As measured, In (I4/mmm) has a work function of 4.06 eV (photoemission). At the PBEsol level, the (111) surface plane of bcc indium (4.3 Å film) shows a workfunction of 3.99 eV.